Simulation summary

r2SCAN predicts that the (01-18) surface of Zr5In2C3 [R-3m] has a γ_surf of 1.94 J/m2.
r2SCAN gives ZrPdGa2(130) [#63] a γ_surf of 1.47 J/m2.
r²SCAN+rVV10 gives LaIn15Sb16(041) [#8] a γ_surf of 0.48 J/m2.
PBEsol gives KSn3Te4(110) [#65] a γ_surf of 0.25 J/m2.
r²SCAN+rVV10 predicts that the (10-1) surface of realgar (As4S4) [P21/c] has a γ_surf of 0.18 J/m2.
r2SCAN gives half-Heusler hafnium nickel stannide(110) (spin-restricted) a γ_surf of 2.11 J/m2.
r2SCAN gives Mn2Pd6Cu(110) [#136] a γ_surf of 1.67 J/m2.
r2SCAN predicts that Ba5Sb2O2(010) [#46] has a γ_surf of 0.47 J/m2.
r2SCAN gives Mg2Ir3Si(11-23) [#166] a γ_surf of 1.75 J/m2.
r2SCAN gives ordered Ga0.75Al0.25Sb(110) [#121] a γ_surf of 0.58 J/m2.
r2SCAN predicts that the (110) surface of Mg7HgCd24Te32 [Fmm2] has a γ_surf of 0.80 J/m2.
RPBE gives Pd2AuBi(210) [#225] a γ_surf of 0.61 J/m2.
r2SCAN predicts that La2Pd2Ge(010) [#15] has a γ_surf of 0.99 J/m2.
r2SCAN gives Ti2Al(332) [#140] a γ_surf of 1.74 J/m2.
r2SCAN predicts that Gd2GeB2O8(10-1) [#14] has a γ_surf of 0.66 J/m2.
r2SCAN gives Bi3SbS6(100) [#11] a γ_surf of 0.13 J/m2.